DFT results

[r²SCAN+SOC] Al5Sb3Se3 [No. 25]: electron effective mass m* = 0.25 m₀
[r²SCAN+D3(BJ)] Sr2LaTaO6 [No. 12]: electron effective mass m* = 0.79 m₀
[r²SCAN+D3(BJ)] ordered K0.5Li0.5TaO3 [No. 225]: electron effective mass m* = 0.42 m₀
[PBEsol] SrSnS3 [No. 12]: electron effective mass m* = 0.76 m₀
[r²SCAN] CuY3N2S2 [No. 115]: electron effective mass m* = 1.86 m₀
[r²SCAN] Mg2TaN3 [No. 12]: electron effective mass m* = 0.41 m₀
[WC] ordered Rb1.5K0.5O [No. 115]: electron effective mass m* = 0.36 m₀
[r²SCAN] CaGeAs2 [No. 122]: electron effective mass m* = 0.43 m₀
[r²SCAN+D3(BJ)-ATM] Sc2InGa3N6 [No. 6]: electron effective mass m* = 0.24 m₀
[PBEsol] MgHg2SSe2 [No. 36]: electron effective mass m* = 0.05 m₀
[PBEsol] GaPOSe3 [No. 1]: electron effective mass m* = 0.92 m₀
[LDA] In2SSe2 [No. 9]: electron effective mass m* = 0.13 m₀
[r²SCAN] Li2ThGeSe4 [No. 10]: electron effective mass m* = 0.75 m₀
[r²SCAN] ordered Sc0.4In0.4Ga0.2N [No. 12] (remark: doubtful): electron effective mass m* = 0.20 m₀
[r²SCAN+D3(BJ)] Sn2PtS4Se2 [No. 156]: electron effective mass m* = 0.44 m₀
[PBEsol] BaCaPI [No. 160]: electron effective mass m* = 0.46 m₀
[PBEsol+D3(BJ)] BaBi2O6 [P-31m]: electron effective mass m* = 0.41 m₀
[optB88-vdW] NbIO4F2 [P1]: electron effective mass m* = 1.16 m₀
[r²SCAN] Ba2MgF6 [No. 164]: electron effective mass m* = 0.86 m₀
[AM05] Cs2PdH3Cl [No. 38]: electron effective mass m* = 0.46 m₀
[r²SCAN] RbCaCO3F [No. 187]: electron effective mass m* = 0.57 m₀
[HSE12s] LiAu2SbS4 [I-4]: electron effective mass m* = 0.19 m₀
[rVV10] SnSiSe3 [No. 14]: electron effective mass m* = 0.44 m₀
[PBEsol] Zn5Al2S8 [No. 119]: electron effective mass m* = 0.21 m₀